First-principles data

SevenNet-l3i5 (machine-learned potential) predicts that Ni2VTaO6 in R3 has a lowest optical phonon frequency at Γ (imaginary shown as negative) of 120.2 1/cm.
SevenNet-l3i5 (machine-learned potential) gives EuPd₆Bi in Cmmm a lowest optical phonon frequency at Γ (imaginary shown as negative) of 42.39 1/cm.
SevenNet-0 (machine-learned potential) gives HfZr₃SiO₁₀ in R3m a lowest optical phonon frequency at Γ (imaginary shown as negative) of -428.6 1/cm.
PBEsol gives Co₄ZnIn₃ in P4/mmm a lowest optical phonon frequency at Γ (imaginary shown as negative) of 81.47 1/cm.
MACE-MPA-0 (machine-learned potential) predicts that Y₂NiZn₃ in Pmm2 has a lowest optical phonon frequency at Γ (imaginary shown as negative) of 68.76 1/cm.
PBEsol gives ordered Cd₀.₂₅Mg₀.₇₅O in Pmm2 a lowest optical phonon frequency at Γ (imaginary shown as negative) of 86.81 1/cm, an average ε∞ of 3.674, an absorption edge at α = 10 μm⁻¹ of 2.997 eV, a reflectance R at λ = 589 nm of 13.19 %, a n at 589 nm of 2.130 and an extinction coefficient at 589 nm of 0.135.
PET-OMat-S (machine-learned potential) predicts that YAl₂BN₄ in P2/m has a lowest optical phonon frequency at Γ (imaginary shown as negative) of -625.5 1/cm.
HSE06 predicts that V₂GaGe in P6₃/mmc has a lowest optical phonon frequency at Γ (imaginary shown as negative) of 107.9 1/cm.